Computed values

According to r²SCAN with HSE06 band edges, an Ir2P/4H-SiC(0001) Schottky junction (remark: this method failed its lab check) has a Schottky barrier height for electrons of 1.92 eV and a Schottky barrier height for holes of 1.22 eV. According to r²SCAN+rVV10, Fm-3m Co2FeSi(100) on Pa-3 PdSb2(100) has a work of separation of 2.72 J/m2, a shortest interatomic distance across the interface of 2.51 Å and a Φ(Co2FeSi) − Φ(PdSb2) of -0.34 eV. At the r²SCAN with HSE06 band edges level, ZrIr3 on Si(001) (remark: this method failed its lab check) shows a Schottky barrier height for electrons of 0.50 eV and a Schottky barrier height for holes of 0.62 eV. According to r²SCAN with HSE06 band edges, largely disordered NiTa on amorphous HfO2 with 4.5 O/nm² between them (remark: a learned potential made the glass; doubtful) has a Schottky barrier height for holes of 3.883 eV. At the r²SCAN with HSE06 band edges level, the GaIn/amorphous SiO2 interface (remark: a learned potential made the glass; doubtful) shows a Schottky barrier height for holes of 5.172 eV. At the HSE06 + spin-orbit coupling level, InxGa1−xAs (x = 0.5)/AlAs1−xSbx (x = 0.4375) on a (001) AlAs0.5625Sb0.4375 substrate shows an Ec(AlAs0.5625Sb0.4375) - Ec(In0.5Ga0.5As) of 0.797 eV, an Ev(In0.5Ga0.5As) - Ev(AlAs0.5625Sb0.4375) of 0.103 eV, a calculated energy gap of In0.5Ga0.5As of 0.654 eV and a calculated energy gap of AlAs0.5625Sb0.4375 of 1.554 eV. At the r2SCAN level, an amorphous Tm0.7Sc0.3O1.5 gate dielectric on GaN (remark: a learned potential made the glass) shows a density of the dielectric of 7.638 g/cc and a high-frequency dielectric constant of the insulator of 3.918. At the r²SCAN+rVV10 level, Au(100) grown on YNiBi(100) shows a shortest interatomic distance across the interface of 2.55 Å and an interfacial dipole of 1.55 eV.